| Formula | System | Functional | Thermochemical threshold energy at 0 K [eV] |
|---|---|---|---|
| gas-phase dissociative ionization e⁻ + n-C4H10 → CH3CHCH2CH3 + H⁺ + 2 e⁻ | parent molecule: butane | ωB97M-V//ωB97X-D3(BJ) | 17.59 |